DFT results

Calculations on Ni2AlAs (Pmc2_1) (+3% biaxial strain in the (100) plane) with SevenNet-0 (machine-learned potential) yield an atomic volume of 13.6 A^3/atom.